Al(CH3CH(CH2)CH3)F adsorbed on Al/Ni-terminated NiAl(110) by r2SCAN+rVV10//rev-vdW-DF2 (remark: the same calculation in rev-vdW-DF2 missed its lab check) => ΔEf [Al(s), CH4(g), HF(g), H2(g) reference] -0.19 eV
chlorine incorporated in place of oxygen in an amorphous InGaZnO4 network quenched at 3 kelvin per picosecond, site: O, original coordination: 3 Ga (1.89, 1.89, 1.92 Å), Fermi level: CBM, reference states: ½Cl2 and ½O2 by HISS (remark: a learned potential made the glass; not checked against measurements; one site in one model; includes a lasting rearrangement of the glass) => E_form, charge state +1 2.06 eV, E_form, charge state -1 3.02 eV
MoCp adsorbed on Mo/Si-terminated tetragonal MoSi2(110) by RPBE//rev-vdW-DF2 (remark: the same calculation in rev-vdW-DF2 missed its lab check) => ΔEf (vs. Mo(s), CH4(g), H2(g)) 6.19 eV
CH3CC adsorbate on an ε-TaN(10-11) slab with N termination by r2SCAN+rVV10//rev-vdW-DF2 (remark: the same calculation in rev-vdW-DF2 missed its lab check) => formation energy referenced to gas-phase CH4 and H2 2.50 eV
the Al vacancy on fcc Al(311), ideal cut by GGA-PBEsol (remark: not checked against measurements) => E_f (relative to bulk) 0.22 eV
Mo(NH2)I3 adsorbed on the Mo/N-terminated (001) surface of β-Mo2N by RPBE//rev-vdW-DF2 (remark: the same calculation in rev-vdW-DF2 missed its lab check; the program warned about an electronic state; close to its periodic image, so may depend on the cell's size; some starts fell apart, so it may be short-lived) => ΔEf [Mo(s), HI(g), NH3(g), H2(g) reference] -4.24 eV
CF2C(O)CHC(CF3)O adsorbed on Al-terminated θ-CuAl2(001) by RPBE//rev-vdW-DF2 (remark: the same calculation in rev-vdW-DF2 missed its lab check) => formation energy referenced to gas-phase H2O, CH4, HF and H2 9.18 eV
substitutional fluorine impurity (F_O) in amorphous In-Ga-Zn-O of composition In:Ga:Zn = 1:2:1, for EF at the conduction band minimum and ½F2 and ½O2 reservoirs, at the oxygen site formerly bound to gallium at 1.82 and 1.90 Å and indium at 2.20 Å by HISS (remark: a learned potential made the glass; not checked against measurements; one site in one model) => E_form, charge state +1 -0.34 eV
cyclo[CCHCH(O)CHCHCH] adsorbed on W(110) by r2SCAN+rVV10//rev-vdW-DF2 (remark: the same calculation in rev-vdW-DF2 missed its lab check) => formation energy relative to H2O(g), CH4(g) and H2(g) 4.53 eV
Co/Si-terminated CoSi(100) with adsorbed CH3N(CH2)CH2CHN(CH3)CH3 by r2SCAN+rVV10//rev-vdW-DF2 (remark: the same calculation in rev-vdW-DF2 missed its lab check; the slab's lower magnetic state isn't used) => formation energy relative to CH4(g), NH3(g) and H2(g) 5.11 eV
an interstitial N2 molecule in amorphous In-Ga-Zn oxide (In:Ga:Zn = 2:3:1), at a site beside a void where it rests at charge 0 as an N2 molecule, with N bonded to no metal, and N bonded to no metal, Fermi level at the conduction band minimum, against N2 gas by HSE06 (relaxed in HSE06) (remark: a learned potential made the glass; not checked against measurements; without dispersion; one site in one model) => E_form, charge state 0 1.34 eV
cyclo[CH2CH2CH2CH2CH2CH] adsorbed on Al-terminated Al3Ti(110) by rev-vdW-DF2 (remark: this method missed its lab check) => formation energy referenced to gas-phase CH4 and H2 4.10 eV
nickel monosilicide (Pnma, No. 62), neutral Ni vacancy, rich limits from the elemental reference phases or the onset of spontaneous vacancy formation, neglecting secondary compound phases by optB86b-vdW on r2SCAN geometries (remark: not checked against measurements) => energy of formation at Ni-rich chemical potentials 1.93 eV, energy of formation at Si-rich chemical potentials 0.95 eV
cyclo[C(CH3)(NCH3)N(CH3)Si] adsorbed on Ru(10-11) by r2SCAN+rVV10//rev-vdW-DF2 (remark: the same calculation in rev-vdW-DF2 missed its lab check; a pose with a barely broken bond is lower; some starts fell apart, so it may be short-lived) => formation energy referenced to gas-phase CH4, NH3, SiH4 and H2 1.00 eV
interstitial hydrogen near the interfaces of SiO2 on the polar basal faces of 4H-SiC, 1.1 Å into the amorphous SiO2 from interface 2, the C face, (000-1), of 4H-SiC against SiO2, bonded to 1 O at charge +1, bonded to 1 O at charge -1, Fermi level at the VBM of 4H-SiC, against H2 molecules by HISS (remark: one site in one model; probably a metastable form; not checked against measurements) => E_form(q = 0) 1.52 eV
amorphous gallium zinc oxide (Ga:Zn = 1:5 in atomic ratio) with interstitial chlorine, averaged over sites, EF = CBM, ½Cl2 reference by r²SCAN (remark: a learned potential made the glass; not checked against measurements) => E_form, charge state -1 -1.47 eV
CCO/Rh(211) by r2SCAN+rVV10//rev-vdW-DF2 (remark: the same calculation in rev-vdW-DF2 missed its lab check; the slab's lower magnetic state isn't used) => formation energy relative to CH4(g), H2O(g) and H2(g) 2.71 eV
H_i near the Al2SiO5/GaN(0001) interface, 5.1 Å into the GaN from interface 2, the N face, (000-1), of GaN against Al2SiO5, bonded to 1 Ga + 1 N at charge +1, bonded to 3 Ga at charge -1, Fermi level at the VBM of GaN, against H2 molecules by HSE (remark: one site in one model; not checked against measurements) => E_form(q = +1) -0.64 eV, E_form(q = 0) 3.00 eV, E_form(q = -1) 4.90 eV
Ni(acac) adsorbed on Ni(111), acac: acetylacetonate by RPBE//rev-vdW-DF2 (remark: the same calculation in rev-vdW-DF2 missed its lab check) => ΔEf [Ni(s), CH4(g), H2O(g), H2(g) reference] 6.61 eV
one added water molecule (whole or as two hydroxyls) in amorphous In-Ga-Zn oxide (In:Ga:Zn = 3:1:1), at a site beside a void where it rests at charge 0 as two hydroxyls, with O bonded to In at 2.18 Å, In at 2.25 Å, In at 2.27 Å, and O bonded to In at 2.20 Å, In at 2.21 Å, Fermi level at the conduction band minimum, against water vapour by HSE06 (relaxed in HSE06) (remark: a learned potential made the glass; not checked against measurements, and a related check on crystals missed; without dispersion; one site in one model) => E_form, charge state 0 -1.24 eV
oxygen interstitial in a-In2O3, at a site where it rests at charge 0 as a peroxide ion, with O bonded to In at 2.22 Å, In at 2.28 Å, In at 2.34 Å, and O bonded to In at 2.15 Å, In at 2.51 Å, Fermi level at the conduction band minimum, against ½O2 by HISS (remark: a learned potential made the glass; not checked against measurements, and a related check on crystals missed; one site in one model) => E_form, charge state 0 0.38 eV, E_form, charge state -2 -1.51 eV
V_O near the a-HfO2/a-InGaZn4O7 interface, 4.0 Å deep in a-InGaZn4O7 from interface 1, bonded to 1 In and 3 Zn, for EF at the valence band edge of a-InGaZn4O7 and O2 molecules as the reservoir by HISS (remark: one site in one model; a nearby site is lower; a lower state of another sort isn't counted; not converged with the cell's size; a lower structure may be missing; not checked against measurements) => E_form(q = +2) -2.60 eV
V_O near the a-SiO2/a-InGaZnO4 interface, 5.6 Å deep in a-SiO2 from interface 2, bonded to 2 Si, for EF at the valence band edge of a-InGaZnO4 and O2 molecules as the reservoir by r²SCAN (remark: one site in one model; not checked against measurements) => E_form(q = +1) 5.04 eV, E_form(q = 0) 4.96 eV
SiClF2* on Si-terminated NbSi2(10-12) by RPBE//rev-vdW-DF2 (remark: the same calculation in rev-vdW-DF2 missed its lab check) => formation energy referenced to gas-phase HF, SiH4, HCl and H2 -2.98 eV